First-principles data

When Mg incorporated on the Ag sublattice (Mg(Ag)) in Ba5Ag (#123) (1 in 4) is calculated with vdW-DF-C09, the density of electronic states g(E) within roughly 0.4 eV on either side of the Fermi level is 1.133 states/eV per atom. When the (010) surface of Pb3SeTe2 (Pmmn) (12.7 Å film) is calculated with DFT (PBEsol), the electron affinity is 3.65 eV. When a neutral Te-site vacancy (V(Te)) (site 2 of 3) in Ti5Te8 (#12) (26-atom cell, Te-rich) is calculated with PET-MAD-S 1.6 (machine-learned potential), the ΔEf is 2.51 eV. When ordered PdSe1.75S0.25 (#156) is calculated with vdW-DF-C09, the density of electronic states g(E) within roughly 0.4 eV on either side of the Fermi level is 0.396 states/eV per atom. We ran r2SCAN meta-GGA on YIr2Si2 (#67) and found that its density of electronic states g(E) within roughly 0.4 eV on either side of the Fermi level is 0.445 states/eV per atom. We ran SG4 on Ag incorporated on the Pd sublattice (Ag(Pd)) (site 2 of 3) in Mg2Pd3Sn2 (#160) (1 in 12) (remark: doubtful: it includes the strain energy of another functional's geometry) and found that its energy of substitution is 1.30 eV. When a neutral W-on-Nb antisite (site 3 of 6) in Nb14WRh (Cmmm) (32-atom cell, from the pure elements) is calculated with r2SCAN meta-GGA, the ΔEf is -0.06 eV. We ran PET-OMat-S (machine-learned potential) on a neutral In-site vacancy (V(In)) in famatinite-type In0.25Ga0.75P (32-atom cell, from the pure elements) and found that its ΔEf is 3.84 eV.